Calculated properties

Calculations on a Ga atom (bonded to 4 O; 3.49 Å from the defect) at an O vacancy (charge +2; the missing O was bonded to 1 In and 2 Ga; nearest metals Ga at 2.0 Å, In at 2.0 Å, Ga at 3.0 Å, Ga at 3.1 Å and Ga at 3.5 Å) in amorphous mixed oxide of indium, gallium and zinc in the atomic proportions 2:3:1 with r2SCAN (remark: not checked against measurements; a learned potential made the glass; without the cell's charged background, about 0.2 eV higher per unit of positive charge; with the core hole its sign may differ) yield a Ga 1s binding energy shift in the initial-state approximation, relative to the Ga mean in the pristine film of 0.17 eV and a change in the atom's initial-state Ga 1s binding energy on introducing the defect of -0.16 eV.
With r2SCAN, we obtain for a Ga atom (bonded to 4 O; 3.87 Å from the defect) at interstitial H (charge +1; as a hydroxyl; nearest metals Zn at 2.3 Å, Ga at 2.3 Å, Zn at 2.8 Å, Ga at 2.9 Å and Ga at 3.0 Å) in amorphous mixed oxide of indium, gallium and zinc in the atomic proportions 1:3:2 (remark: not checked against measurements; a learned potential made the glass; includes a lasting rearrangement of the glass; without the cell's charged background, about 0.2 eV higher per unit of positive charge; with the core hole its sign may differ) a Ga 1s binding energy shift in the initial-state approximation, relative to the Ga mean in the pristine film of 0.22 eV and a change in the atom's initial-state Ga 1s binding energy on introducing the defect of 0.00 eV.
Calculations on a Ga atom (bonded to 4 O; 3.25 Å from the defect) at an O vacancy holding one H (charge +1; as H on metal; the missing O was bonded to 1 Ga and 3 Zn; nearest metals Zn at 1.7 Å, Zn at 2.3 Å, Zn at 2.5 Å, Zn at 2.6 Å and Ga at 3.3 Å) in amorphous ternary oxide containing gallium and zinc in a mole ratio of 1 to 2 with r2SCAN (remark: not checked against measurements; a learned potential made the glass; includes a lasting rearrangement of the glass; without the cell's charged background, about 0.2 eV higher per unit of positive charge; with the core hole its sign may differ) yield a Ga 1s binding energy shift in the initial-state approximation, relative to the Ga mean in the pristine film of -0.05 eV and a change in the atom's initial-state Ga 1s binding energy on introducing the defect of 0.12 eV.
Calculations on a Ga atom (bonded to 5 O; 3.76 Å from the defect) at an O vacancy with one H 2.9 Å away (charge -1; as H on metal; the missing O was bonded to 4 Ga; the metals nearest to the vacant site are Ga at 1.4 Å, Ga at 1.5 Å, Ga at 2.4 Å, Ga at 3.5 Å and Ga at 3.8 Å) in amorphous In-Ga oxide (In:Ga = 1:5) with r2SCAN (remark: not checked against measurements; a learned potential made the glass; metals trap two of the electrons, and in HSE06 such forms are almost never as stable as charge +1; without the cell's charged background, about 0.2 eV higher per unit of positive charge; with the core hole its sign may differ) yield a Ga 1s binding energy shift in the initial-state approximation, relative to the Ga mean in the pristine film of -0.12 eV and a change in the atom's initial-state Ga 1s binding energy on introducing the defect of 0.11 eV.
Calculations on a Ga atom (bonded to 4 O; 3.31 Å from the defect) at an O vacancy with one H 3.0 Å away (charge -1; as H on metal; the missing O was bonded to 3 Ga; the metals nearest to the vacant site are Ga at 1.0 Å, Ga at 1.8 Å, Ga at 2.5 Å, Ga at 3.0 Å and Ga at 3.2 Å) in Ga2O3 with an amorphous structure with r2SCAN (remark: not checked against measurements; a learned potential made the glass; metals trap two of the electrons; includes a lasting rearrangement of the glass; without the cell's charged background, about 0.2 eV higher per unit of positive charge; with the core hole its sign may differ) yield a Ga 1s binding energy shift in the initial-state approximation, relative to the Ga mean in the pristine film of -0.13 eV and a change in the atom's initial-state Ga 1s binding energy on introducing the defect of -0.11 eV.
Calculations on a Ga atom (bonded to 4 O; to 5 O without the defect; 2.05 Å from the defect) at an O vacancy holding one H (charge +1; as H on metal; the missing O was bonded to 2 In and 1 Ga; nearest metals In at 2.0 Å, Ga at 2.0 Å, In at 2.1 Å, Ga at 3.2 Å and Zn at 3.6 Å) in amorphous mixed oxide of indium, gallium and zinc in the atomic proportions 2:1:2 with r2SCAN (remark: not checked against measurements; a learned potential made the glass; includes a lasting rearrangement of the glass; without the cell's charged background, about 0.2 eV higher per unit of positive charge; with the core hole its sign may differ) yield a Ga 1s binding energy shift in the initial-state approximation, relative to the Ga mean in the pristine film of -0.04 eV and a change in the atom's initial-state Ga 1s binding energy on introducing the defect of 0.32 eV.
Calculations on a Ga atom (bonded to 5 O; 3.65 Å from the defect) at an O vacancy holding one H (charge -1; as H on metal; the missing O was bonded to 1 In and 2 Ga; nearest metals Ga at 1.9 Å, In at 2.0 Å, Ga at 2.5 Å, Zn at 2.7 Å and In at 3.1 Å) in amorphous mixed oxide of indium, gallium and zinc in the atomic proportions 1:2:1 with r2SCAN (remark: not checked against measurements; a learned potential made the glass; metals trap two of the electrons, and in HSE06 such forms are almost never as stable as charge +1; includes a lasting rearrangement of the glass; without the cell's charged background, about 0.2 eV higher per unit of positive charge; with the core hole its sign may differ) yield a Ga 1s binding energy shift in the initial-state approximation, relative to the Ga mean in the pristine film of -0.41 eV and a change in the atom's initial-state Ga 1s binding energy on introducing the defect of -0.09 eV.
Calculations on a Ga atom (bonded to 4 O; 3.55 Å from the defect) at an O vacancy holding one H (charge -1; as H on metal; the missing O was bonded to 3 Ga; nearest metals Ga at 1.6 Å, Ga at 1.7 Å, Ga at 2.1 Å, Ga at 3.2 Å and Ga at 3.6 Å) in amorphous Ga-Zn oxide (Ga:Zn = 5:1) with r2SCAN (remark: not checked against measurements; a learned potential made the glass; metals trap two of the electrons; without the cell's charged background, about 0.2 eV higher per unit of positive charge; with the core hole its sign may differ) yield a Ga 1s binding energy shift in the initial-state approximation, relative to the Ga mean in the pristine film of -0.20 eV and a change in the atom's initial-state Ga 1s binding energy on introducing the defect of -0.02 eV.
With r2SCAN, we obtain for a Ga atom (bonded to 5 O; to 6 O without the defect; 2.09 Å from the defect) at an O vacancy (charge 0; the missing O was bonded to 1 In and 2 Ga; nearest metals Ga at 1.5 Å, In at 2.1 Å, Ga at 2.1 Å, In at 3.0 Å and In at 3.5 Å) in amorphous ternary oxide containing indium and gallium in a mole ratio of 2 to 1 (remark: not checked against measurements; a learned potential made the glass; with the core hole its sign may differ) a Ga 1s binding energy shift in the initial-state approximation, relative to the Ga mean in the pristine film of 0.29 eV and a change in the atom's initial-state Ga 1s binding energy on introducing the defect of 0.39 eV.
With r2SCAN, we obtain for a Ga atom (bonded to 4 O; 3.98 Å from the defect) (the lower in shift of 2 such) at an O vacancy (charge 0; the missing O was bonded to 1 In and 2 Ga; nearest metals Ga at 1.5 Å, Ga at 1.7 Å, In at 2.3 Å, In at 3.5 Å and In at 3.6 Å) in amorphous ternary oxide containing indium and gallium in a mole ratio of 1 to 1 (remark: not checked against measurements; a learned potential made the glass; with the core hole its sign may differ) a Ga 1s binding energy shift in the initial-state approximation, relative to the Ga mean in the pristine film of 0.20 eV and a change in the atom's initial-state Ga 1s binding energy on introducing the defect of 0.06 eV.
With r2SCAN, we obtain for a Ga atom (bonded to 5 O; 3.81 Å from the defect) at interstitial H (charge -1; as H on metal; nearest metals Zn at 1.7 Å, In at 1.8 Å, In at 2.6 Å, In at 3.3 Å and Ga at 3.7 Å) in amorphous mixed oxide of indium, gallium and zinc in the atomic proportions 3:2:1 (remark: not checked against measurements; a learned potential made the glass; usually not the lowest form at this charge; without the cell's charged background, about 0.2 eV higher per unit of positive charge; with the core hole its sign may differ) a Ga 1s binding energy shift in the initial-state approximation, relative to the Ga mean in the pristine film of -0.30 eV and a change in the atom's initial-state Ga 1s binding energy on introducing the defect of 0.00 eV.
Calculations on a Ga atom (bonded to 4 O; 3.68 Å from the defect) at an O vacancy holding one H (charge +1; as H on metal; the missing O was bonded to 2 Ga and 1 Zn; nearest metals Ga at 1.7 Å, Zn at 3.0 Å, Ga at 3.0 Å, Ga at 3.2 Å and Ga at 3.5 Å) in amorphous Ga-Zn oxide (Ga:Zn = 2:1) with r2SCAN (remark: not checked against measurements; a learned potential made the glass; includes a lasting rearrangement of the glass; without the cell's charged background, about 0.2 eV higher per unit of positive charge; with the core hole its sign may differ) yield a Ga 1s binding energy shift in the initial-state approximation, relative to the Ga mean in the pristine film of 0.03 eV and a change in the atom's initial-state Ga 1s binding energy on introducing the defect of -0.16 eV.
With r2SCAN, we obtain for a Ga atom (bonded to 5 O; 3.51 Å from the defect) at an O vacancy (charge +2; the missing O was bonded to 2 Ga and 1 Zn; nearest metals Ga at 1.8 Å, Zn at 1.9 Å, Ga at 2.7 Å, Ga at 2.7 Å and Ga at 3.4 Å) in amorphous mixed oxide of indium, gallium and zinc in the atomic proportions 2:1:1 (remark: not checked against measurements; a learned potential made the glass; without the cell's charged background, about 0.2 eV higher per unit of positive charge; with the core hole its sign may differ) a Ga 1s binding energy shift in the initial-state approximation, relative to the Ga mean in the pristine film of 0.11 eV and a change in the atom's initial-state Ga 1s binding energy on introducing the defect of -0.03 eV.
With r2SCAN, we obtain for a Ga atom (bonded to 5 O; to 4 O without the defect; 3.53 Å from the defect) at interstitial H (charge +1; as a hydroxyl; nearest metals Ga at 2.3 Å, In at 2.5 Å, Zn at 2.5 Å, In at 2.8 Å and In at 3.4 Å) in InGaZnO4 with an amorphous structure (remark: not checked against measurements; a learned potential made the glass; includes a lasting rearrangement of the glass; without the cell's charged background, about 0.2 eV higher per unit of positive charge; with the core hole its sign may differ) a Ga 1s binding energy shift in the initial-state approximation, relative to the Ga mean in the pristine film of 0.13 eV and a change in the atom's initial-state Ga 1s binding energy on introducing the defect of -0.25 eV.
Calculations on a Ga atom (bonded to 4 O; 2.93 Å from the defect) at an O vacancy (charge 0; the missing O was bonded to 2 Ga and 1 Zn; nearest metals Ga at 1.7 Å, Zn at 1.9 Å, Ga at 2.9 Å, Ga at 3.0 Å and Ga at 3.6 Å) in amorphous ternary oxide containing gallium and zinc in a mole ratio of 1 to 1 with r2SCAN (remark: not checked against measurements; a learned potential made the glass; includes a lasting rearrangement of the glass; with the core hole its sign may differ) yield a Ga 1s binding energy shift in the initial-state approximation, relative to the Ga mean in the pristine film of 0.49 eV and a change in the atom's initial-state Ga 1s binding energy on introducing the defect of 0.07 eV.
With r2SCAN, we obtain for a Ga atom (neighbours O at 1.81, 1.86, 1.86 and 1.87 Å; nearest metal Zn at 2.73 Å) in amorphous ternary oxide containing gallium and zinc in a mole ratio of 1 to 5 (sample 6, generated by quenching, no defect introduced) (remark: not checked against measurements; a learned potential made the glass) a Ga 1s binding energy shift in the initial-state approximation, relative to the Ga mean in the pristine film of 0.08 eV.
With r2SCAN, we obtain for a Ga atom (bonded to 4 O; 2.83 Å from the defect) at interstitial H (charge -1; as H on metal; nearest metals Zn at 1.7 Å, In at 1.8 Å, Ga at 2.8 Å, Ga at 2.9 Å and Ga at 3.4 Å) in amorphous In-Ga-Zn oxide (In:Ga:Zn = 1:4:1) (remark: not checked against measurements; a learned potential made the glass; usually not the lowest form at this charge; without the cell's charged background, about 0.2 eV higher per unit of positive charge; with the core hole its sign may differ) a Ga 1s binding energy shift in the initial-state approximation, relative to the Ga mean in the pristine film of -0.38 eV and a change in the atom's initial-state Ga 1s binding energy on introducing the defect of -0.21 eV.
Calculations on a Ga atom (bonded to 4 O; 3.12 Å from the defect) at interstitial H (charge -1; as a hydroxyl; nearest metals Ga at 2.4 Å, In at 2.7 Å, Ga at 2.8 Å, Ga at 3.1 Å and Ga at 3.2 Å) in amorphous ternary oxide containing indium and gallium in a mole ratio of 1 to 2 with r2SCAN (remark: not checked against measurements; a learned potential made the glass; metals trap two of the electrons, and in HSE06 such forms are almost never as stable as charge +1; includes a lasting rearrangement of the glass; without the cell's charged background, about 0.2 eV higher per unit of positive charge; with the core hole its sign may differ) yield a Ga 1s binding energy shift in the initial-state approximation, relative to the Ga mean in the pristine film of -0.02 eV and a change in the atom's initial-state Ga 1s binding energy on introducing the defect of 0.33 eV.
With r2SCAN, we obtain for a Ga atom (bonded to 4 O; 3.47 Å from the defect) at an O vacancy with one H 2.2 Å away (charge -1; as H on metal; the missing O was bonded to 4 In; the metals nearest to the vacant site are In at 1.8 Å, In at 2.0 Å, In at 2.4 Å, In at 2.6 Å and In at 3.7 Å) in amorphous mixed oxide of indium, gallium and zinc in the atomic proportions 3:1:1 (remark: not checked against measurements; a learned potential made the glass; it may ionize in a larger cell; metals trap two of the electrons, and in HSE06 such forms are almost never as stable as charge +1; without the cell's charged background, about 0.2 eV higher per unit of positive charge; with the core hole its sign may differ) a Ga 1s binding energy shift in the initial-state approximation, relative to the Ga mean in the pristine film of -0.09 eV and a change in the atom's initial-state Ga 1s binding energy on introducing the defect of -0.05 eV.
Calculations on a Ga atom (bonded to 5 O; 3.73 Å from the defect) at interstitial H (charge +1; as a hydroxyl; nearest metals Zn at 2.4 Å, In at 2.5 Å, Zn at 2.7 Å, In at 2.8 Å and Ga at 2.8 Å) in amorphous mixed oxide of indium, gallium and zinc in the atomic proportions 3:1:2 with r2SCAN (remark: not checked against measurements; a learned potential made the glass; without the cell's charged background, about 0.2 eV higher per unit of positive charge; with the core hole its sign may differ) yield a Ga 1s binding energy shift in the initial-state approximation, relative to the Ga mean in the pristine film of -0.28 eV and a change in the atom's initial-state Ga 1s binding energy on introducing the defect of 0.01 eV.
Calculations on a Ga atom (bonded to 5 O; 3.55 Å from the defect) at interstitial H (charge -1; as H on metal; nearest metals Zn at 1.6 Å, In at 2.2 Å, Zn at 2.6 Å, Ga at 2.7 Å and Ga at 3.1 Å) in amorphous mixed oxide of indium, gallium and zinc in the atomic proportions 1:3:6 with r2SCAN (remark: not checked against measurements; a learned potential made the glass; usually not the lowest form at this charge; includes a lasting rearrangement of the glass; without the cell's charged background, about 0.2 eV higher per unit of positive charge; with the core hole its sign may differ) yield a Ga 1s binding energy shift in the initial-state approximation, relative to the Ga mean in the pristine film of -0.04 eV and a change in the atom's initial-state Ga 1s binding energy on introducing the defect of 0.03 eV.
With r2SCAN, we obtain for a Ga atom (bonded to 4 O; to 5 O without the defect; 2.38 Å from the defect) at an O vacancy holding one H (charge +1; as H on metal; the missing O was bonded to 2 In and 2 Ga; nearest metals Ga at 1.9 Å, In at 2.3 Å, Ga at 2.4 Å, In at 2.5 Å and Ga at 3.4 Å) in amorphous ternary oxide containing indium and gallium in a mole ratio of 3 to 1 (remark: not checked against measurements; a learned potential made the glass; the structure isn't a minimum in HSE06; includes a lasting rearrangement of the glass; without the cell's charged background, about 0.2 eV higher per unit of positive charge; with the core hole its sign may differ) a Ga 1s binding energy shift in the initial-state approximation, relative to the Ga mean in the pristine film of 0.55 eV and a change in the atom's initial-state Ga 1s binding energy on introducing the defect of 0.29 eV.